rhombohedral Al2NP (space group R3m), neutral phosphorus vacancy, supercell size: 52 atoms, reference: pure elements
functional: rev-vdW-DF2
E_f: 1.25 eV

trigonal Ba3O9Sc2Ta (space group P-3m1), neutral tantalum interstitial, supercell size: 30 atoms, reference: pure elements
functional: MS-PBEl
remark: doubtful: it includes the strain energy of another functional's geometry
E_f: 2.05 eV

cubic La4Rh3 (space group I-43d), neutral lanthanum interstitial, supercell size: 28 atoms, chemical potential limit: Rh-rich
functional: vdW-DF3-opt2
remark: doubtful: it includes the strain energy of another functional's geometry
E_f: 3.18 eV

tetragonal CaPt2SiZn (space group P4/nmm), neutral calcium vacancy, supercell size: 30 atoms, reference: pure elements
functional: PET-OMat-S (machine-learned potential)
E_f: 3.17 eV

Si5C (space group P2/m), neutral He interstitial, 24-atom cell, C-rich
functional: DFT-PBEsol
E_f: 1.18 eV

orthorhombic Co10LaZr (space group Pmmm), neutral cobalt vacancy (site 3 of 5), supercell size: 24 atoms, reference: pure elements
functional: DFT (r2SCAN)
remark: doubtful: it includes the strain energy of another functional's geometry
E_f: 1.17 eV

Ca5Mg4Y (space group P4/mmm), neutral Ca vacancy (site 3 of 3), 40-atom cell, from the pure elements
functional: DFT-PBEsol
E_f: 1.46 eV

monoclinic KLaO6Ti2 (space group C2/m), neutral oxygen vacancy (4-fold site), supercell size: 30 atoms, reference: pure elements
functional: hybrid DFT (HSE06)
E_f: 5.94 eV

TlGeVCl6 (space group P312), neutral V interstitial, 27-atom cell, from the pure elements
functional: DFT (r2SCAN)
E_f: -1.71 eV

monoclinic C2Hf3N2Zr (space group C2/m), neutral carbon vacancy, supercell size: 32 atoms, reference: pure elements
functional: PET-OMAD-S (machine-learned potential)
E_f: 2.04 eV

orthorhombic technetium(III) bromide (TcBr3) (space group Pmmn), neutral technetium vacancy, supercell size: 32 atoms, chemical potential limit: Br-rich
functional: optB88-vdW
E_f: -2.03 eV

Zr3W3Al2C4 (space group P3m1), neutral W-on-Zr antisite (site 3 of 3), 48-atom cell, from the pure elements
functional: r2SCAN+rVV10
E_f: 2.89 eV

tetragonal Nb2Rh3Ta (space group P4/mmm), neutral oxygen interstitial, supercell size: 24 atoms, reference: pure elements
functional: DFT (r2SCAN)
E_f: -2.57 eV

orthorhombic Cd2Hg3S3Se2 (space group Imm2), neutral selenium vacancy (site 1 of 2), supercell size: 30 atoms, reference: pure elements
functional: hybrid DFT (HSE06)
remark: doubtful: it includes the strain energy of another functional's geometry
E_f: 2.13 eV

trigonal Br2ClCs3 (space group P-3m1), neutral antisite bromine on the chlorine sublattice, supercell size: 24 atoms, reference: pure elements
functional: DFT-PBEsol
E_f: 0.26 eV

Sr2PdCu4Sb3 (space group P-4m2), neutral Sr interstitial, 30-atom cell, from the pure elements
functional: DFT (r2SCAN)
E_f: 3.12 eV

orthorhombic Hg3MgSe2Te2 (space group Pmm2), neutral tellurium vacancy (next to 2 Hg and 2 Mg), supercell size: 32 atoms, reference: pure elements
functional: hybrid DFT (HSE06)
remark: doubtful: it includes the strain energy of another functional's geometry
E_f: 2.25 eV

Ni6In2C (space group P4/mmm), neutral Ni vacancy (13-fold site), 36-atom cell, from the pure elements
functional: r2SCAN+rVV10
E_f: 1.13 eV

rhombohedral Cd3MgSeTe3 (space group R3m), neutral tellurium vacancy (site 3 of 3), supercell size: 32 atoms, reference: pure elements
functional: DFT-PBEsol
E_f: 2.61 eV

post-perovskite sodium trifluorozincate (space group Cmcm), neutral fluorine vacancy (site 2 of 2), supercell size: 30 atoms, reference: pure elements
functional: DFT (r2SCAN)
E_f: 5.89 eV

rhombohedral AgIn4SbSe8 (space group R3m), neutral selenium vacancy (next to 3 In and 1 Sb), supercell size: 28 atoms, reference: pure elements
functional: PET-OMat-S (machine-learned potential)
E_f: 0.93 eV

NbMo3S2Se6 (space group Cm), neutral S-on-Se antisite (site 2 of 6), 24-atom cell, from the pure elements
functional: PET-OMat-S (machine-learned potential)
remark: doubtful: it includes the strain energy of another functional's geometry
E_f: -0.37 eV

trigonal CdHgSe2 (space group P3m1), neutral mercury vacancy (site 2 of 3), supercell size: 36 atoms, reference: pure elements
functional: r2SCAN+D4
E_f: 2.51 eV

tetragonal C4NbTa2Ti (space group P4/mmm), neutral antisite niobium on the tantalum sublattice, supercell size: 32 atoms, reference: pure elements
functional: DFT (r2SCAN)
E_f: 0.16 eV

triclinic CuI3 (space group P-1), neutral iodine vacancy (site 2 of 3), supercell size: 32 atoms, chemical potential limit: Cu-rich
functional: r2SCAN+D3(BJ)-ATM
remark: doubtful: it includes the strain energy of another functional's geometry
E_f: 0.38 eV

orthorhombic Ta13W3 (space group Amm2), neutral tantalum vacancy (site 2 of 7), supercell size: 32 atoms, chemical potential limit: Ta-rich
functional: DFT-PBEsol
E_f: 3.25 eV

tetragonal AlAs4Ga2In (space group I-4), neutral antisite gallium on the aluminum sublattice, supercell size: 32 atoms, reference: pure elements
functional: DFT (r2SCAN)
E_f: 0.36 eV

hexagonal AlPdTi (space group P63/mmc), neutral antisite titanium on the palladium sublattice, supercell size: 36 atoms, reference: pure elements
functional: PET-OMAD-S (machine-learned potential)
E_f: 1.63 eV

hexagonal Ni3Ta (space group P63/mmc), neutral nickel vacancy, supercell size: 24 atoms, chemical potential limit: Ni-rich
functional: mBEEF
remark: doubtful: it includes the strain energy of another functional's geometry
E_f: 2.05 eV

Cd3AsI3 (space group Pm), neutral He interstitial, 28-atom cell, from the pure elements
functional: r2SCAN+rVV10
remark: doubtful: it includes the strain energy of another functional's geometry
E_f: 0.11 eV

orthorhombic Ge7Se7SnTe (space group Pmm2), neutral selenium vacancy (site 1 of 5), supercell size: 32 atoms, reference: pure elements
functional: DFT (LDA)
remark: doubtful: it includes the strain energy of another functional's geometry
E_f: 2.95 eV

tetragonal Cd3Mg3S8Zn2 (space group P-4), neutral zinc interstitial, supercell size: 32 atoms, reference: pure elements
functional: mBEEF
remark: doubtful: it includes the strain energy of another functional's geometry
E_f: 3.14 eV